Computed values

Task: estimate the r²SCAN result for a (11-21) slab of CaRh3B2 (space group P6/mmm).
Answer: E_surf 1.9 J m⁻²

Task: estimate the r²SCAN+rVV10 result for a (11-23) slab of TaSe7F48 (space group R-3) (remark: perhaps lowered by a distortion).
Answer: E_surf 0.1 J m⁻²

Task: estimate the r²SCAN result for a (0 1 5) slab of Hf3Ni4Ge4 (space group Immm) (treated as non-magnetic).
Answer: E_surf 1.9 J m⁻²

Q: What does r²SCAN give for the (211) surface of YAl (space group Pm-3m)?
A: The E_surf is 1.3 J m⁻².

Q: What does r²SCAN+rVV10 give for a (0 0 1) slab of Rb2UO4 (space group I4/mmm)?
A: The E_surf is 0.3 J m⁻².

Task: estimate the r²SCAN result for a (0001) slab of YMgAg (space group P-62m).
Answer: E_surf 1.1 J m⁻²

Task: estimate the GGA-PBEsol result for a (1 1 3) slab of Fe5Pd7 (space group P4/mmm).
Answer: E_surf 1.9 J m⁻²

Q: What does r²SCAN+rVV10 give for a (1 0 0) slab of fcc Pb?
A: The E_surf is 0.5 J m⁻².
Experimentally, Pb (Fm-3m) has a mean surface energy of 0.62 J/m² (high temperature, near melting point).